Computed values

- Cs3AsS4 (space group I-43m, no. 217): AM05 CBM effective mass 0.64 m0
- β-SnSe (space group Cmcm): LDA (remark: doubtful: it includes the strain energy of another functional's geometry) ΔE_f -0.41 eV/atom; vs expt.: formation enthalpy -94.5 kJ/mol (β, 298 K)
- MgAg2GeSe4 (space group C2, no. 5): BEEF-vdW (remark: doubtful: it includes the strain energy of another functional's geometry) configurational energy (I-42m ordering taken as zero) -20.34 meV atom⁻¹
- Mg3BN3 (space group P4/mmm, no. 123), +1% (001) biaxial strain: MACE-MPA-0 (machine-learned potential) ΔE vs. the undeformed cell 1.322 meV atom⁻¹, ⟨σ_∥⟩ (tension positive) 1.924 GPa
- CaYCo2Al (space group Imm2, no. 44): HSE06 (remark: doubtful: it relaxed to a cell whose proportions differ from the given one's by over 8%) θ_D^el 324.2 K
- NbV2Ge6 (space group C222), -0.75% biaxial strain in the (010) plane: PBEsol calculated energy gap 0.00 eV
- TaCo2Ga (space group P4/mmm, no. 123): SCAN ΔE_f -0.27 eV/atom
- Ni8Al2P (space group Immm), -1.2% uniaxial strain along [100]: PBEsol N(E) within ~0.4 eV of E_F 0.714 states/eV per atom, ΔE vs. the undeformed cell 1.521 meV atom⁻¹, uniaxial tensile stress (negative in compression) -3.553 GPa
- AgInSeTe (space group R3m, no. 160), -2.4% (0001) biaxial strain: MACE-MPA-0 (machine-learned potential) volume 31.6 Å³ per atom
- WSn2S4Se2 (space group P3m1, no. 156), constrained to the WV2S4Se2 lattice: HSE06+D3(BJ) (remark: doubtful) calculated lowest direct band-gap energy E_dir 1.153 eV
- Ni2InBi (space group P4mm, no. 99): r²SCAN ΔE_f 0.17 eV/atom
- Ta3Ru4Zn (space group R-3m): r²SCAN elastic constant C33 417.6 GPa, elastic constant C44 101.0 GPa, Poisson's ratio from the Hill-averaged bulk and shear moduli 0.315, aggregate compressional wave velocity V_P 5.389 km s⁻¹, polycrystalline transverse sound velocity 2.801 km s⁻¹, θ_D^el 377.8 K
- MgCdTe2 (space group P-4m2): SevenNet-0 (machine-learned potential) bulk elastic modulus 37 GPa
- Ag4CuIn3 (space group P3m1, no. 156), -0.8% (11-20) biaxial strain: r²SCAN volume 18.9 Å³ per atom
- Ge2TiTe4 (space group C2/m): LDA volume 26.3 Å³ per atom
- V2ReS6 (space group Cm, no. 8): r²SCAN+D3(BJ) volume 16.8 Å³ per atom